Calculated properties

crystal; symmetry; functional; average volume per atom [Å3/atom]
cubic Cs₆OTe₂; No. 225; r2SCAN+D3(BJ)-ATM; 42.0